Simulation summary

Q: What does DFT-LDA give for carbon subsulfide (space group Cmce) (remark: doubtful: it relaxed to a cell whose proportions differ from the given one's by over 8%)?
A: The average volume per atom is 18.1 Å³/atom.